DFT results

Within DFT-LDA, a (100) film of Sr₂RhCuO₆ (strontium rhodium copper oxide) (~10 Å thick, outermost O replaced by S) is found to have a net magnetization of 0.10 μ_B/atom.